Calculated properties

Crystal, Symmetry, System, Method, Atomic volume [Å³/atom]
monoclinic CoRu5Sn6 intermetallic, C2/m, +1.2% biaxial strain in the (001) plane, GGA-PBEsol, 19.1